{"compound": "cubic In7Te", "space_group": "Fm-3m, No. 225", "method": "MACE-MPA-0 (machine-learned potential)", "remark": "without LO-TO splitting", "highest zone-center phonon [cm⁻¹]": 97}